* Mg2CuInS4 [I-42m]: r2SCAN+D4 (remark: doubtful) directionally averaged hole effective mass (harmonic mean) 0.895 m_e
* monoclinic ordered K0.25Na0.75CuS [C2/m]: r²SCAN (remark: doubtful) directionally averaged hole effective mass (harmonic mean) 0.299 m_e
* Cu2HfS3 [P21/m]: r²SCAN directionally averaged hole effective mass (harmonic mean) 0.567 m_e
* monoclinic ordered RbLiZnTe1.5S0.5 [C2]: HSE06 (remark: doubtful) directionally averaged hole effective mass (harmonic mean) 0.762 m_e
* orthorhombic Cu2SiSeTe2 [Cmc21]: TASK directionally averaged hole effective mass (harmonic mean) 0.544 m_e
* monoclinic ordered RbPt2Se0.5S2.5 [Cm]: HSE06 (remark: doubtful: two programs disagree under PBEsol) directionally averaged hole effective mass (harmonic mean) 1.546 m_e
* BiAl2BO6 [C2]: LDA (remark: doubtful) directionally averaged hole effective mass (harmonic mean) 2.472 m_e
* orthorhombic HgNO3I [Pnma]: LDA (remark: doubtful) directionally averaged hole effective mass (harmonic mean) 6.075 m_e
* rhombohedral SiSbTe3 [R-3]: optPBE-vdW directionally averaged hole effective mass (harmonic mean) 0.639 m_e, VRH shear modulus G 11.03 GPa, VRH-averaged elastic modulus E 27.89 GPa, C11 55.81 GPa, C12 17.71 GPa
* YSc2In2N5 [I4/mmm]: r²SCAN directionally averaged hole effective mass (harmonic mean) 0.369 m_e
* trigonal BaTa2O6 [P-31m]: r²SCAN directionally averaged hole effective mass (harmonic mean) 1.109 m_e
* monoclinic NaSrBO3 [C2/m]: PBEsol (remark: doubtful) directionally averaged hole effective mass (harmonic mean) 2.633 m_e
* monoclinic ordered Mg0.8Zn0.2S0.8Se0.2 [Cm]: r²SCAN directionally averaged hole effective mass (harmonic mean) 0.477 m_e
* tetragonal AgZnAsO4 [I-4]: PBEsol (remark: doubtful) directionally averaged hole effective mass (harmonic mean) 2.186 m_e
* monoclinic Na2Li2ZrS2O2 [C2/m]: PBEsol directionally averaged hole effective mass (harmonic mean) 0.634 m_e
* triclinic ordered CdSi0.5Ge0.5P1.5As0.5 [P1]: WC directionally averaged hole effective mass (harmonic mean) 0.179 m_e